Computed values

Crystal, observed, Method, Calculated energy band gap [eV]
chalcopyrite LiGaTe₂, band gap = 2.31 eV (chalcopyrite), DD-r2SCANH with spin-orbit coupling, 2.56